Simulation summary

Si [Ia-3], (110) surface, 7.0 Å film, hydrogen-capped by PBEsol -> ionization potential (IP) 4.65 eV
SnPbO2 [P4/nmm], sheet, 1 layer by rev-vdW-DF2 (remark: doubtful) -> ionization potential (IP) 4.52 eV
InN, (11-20)-oriented film, ~7 Å thick, outermost In replaced by Al by RPBE -> ionization potential (IP) 5.34 eV
Cd5S3Se2 [R3m], (11-20) surface, 8.5 Å film by PBE -> ionization potential (IP) 5.88 eV